r²SCAN run on Al in Fm-3m, #225, in biaxial tension in (100), equal strains in the plane, free along its normal finished: stiffness of the softest long-wavelength acoustic wave (at 8% biaxial strain) = 8.6 GPa